DFT results

polar o-ZrO2 with 6.25% of the cations replaced by La and 1.56% of the O sites left vacant as compensation, (111) film at +1% biaxial strain, one quasi-random Zr30La2O63 cell by r2SCAN+rVV10 -> ⟨δ_polar⟩ of the anions from fluorite sites 0.264 Å